First-principles data

alpha-cristobalite-like carbon dioxide in P41212, (001) slab, 9.9 Å thick layer by r²SCAN -> VBM depth below vacuum 9.45 eV